We ran PBEsol+D3(BJ) on orthorhombic mercury(II) oxide (-1.5% uniaxial strain parallel to [100]) (remark: doubtful: it relaxed to a cell whose proportions differ from the given one's by over 8%) and found that its lowest optical phonon at the zone centre (negative if imaginary) is 40.36 cm⁻¹.
When ordered InP0.4As0.6 (space group No. 119) ((110) in-plane biaxial strain of +0.8%) is calculated with GFN1-xTB (tight binding), the volume is 28 Å³/atom.
We ran LDA on Sc2GeSe4 (space group No. 227) and found that its hole mass (harmonic mean over directions) is 0.343 m_e.
We ran DSH on C20H8S2 (space group No. 14) (under an applied pressure of 2 GPa) and found that its computed smallest direct gap is 3.244 eV.
We ran HSE06 on SiGe5O12 (space group No. 8) (under an applied pressure of 3 GPa) and found that its computed smallest direct gap is 5.704 eV.
When RbUO3Cl (space group No. 11) (under uniaxial strain of +3% in the [100] direction, other dimensions fixed) is calculated with PBEsol, the computed band gap is 1.8 eV.
We ran PBEsol+SOC on TiBrI2 (space group No. 40) (+3% uniaxial strain parallel to [010]) (remark: doubtful: the k-mesh, or the interpolation on it, may be too coarse) and found that its density of states within about 0.2 eV of the Fermi level is 1.185 states/eV per atom and its largest spin moment on one atom is 0.443 μB.
We ran r²SCAN on BaPdSi (space group No. 198) and found that its formation energy is -0.8 eV/atom.
When ScZrBi (space group No. 139) ((110) in-plane biaxial strain of -3%) is calculated with r²SCAN, the volume is 23 Å³/atom.
We ran MS-B86bl on Fe4CoAl2 (space group No. 166) (under an applied pressure of 2 GPa) and found that its magnetic moment is 1.2 μB/atom.
We ran PBEsol on ScMo2AlIn3 (space group No. 65) (Cmmm chemical order, 50% hetero-pairs) and found that its volume is 19 Å³/atom.
We ran PET-OMat-S (machine-learned potential) on ordered CaZn3Si0.5Ge0.5 (space group No. 38) and found that its bulk modulus is 60 GPa.
We ran HSE06 on Ca4ZnCu5In2 (space group No. 38) (lattice parameters set to Ca4ZnCu5Al2 values) and found that its computed band gap is 0.0 eV.
When Pb5Bi2OSe (space group No. 123) is calculated with MACE-MPA-0 (machine-learned potential), the bulk modulus is 45 GPa.
When In5AlN3Sb3 (space group No. 38) is calculated with BEEF-vdW, the density of states within about 0.4 eV of the Fermi level is 0.325 states/eV per atom.
When HfSn2PtS8 (space group P3m1) (+3.6% biaxial strain in the (0001) plane, other dimensions held) is calculated with TM, the median energy of the optical transitions is 4.183 eV.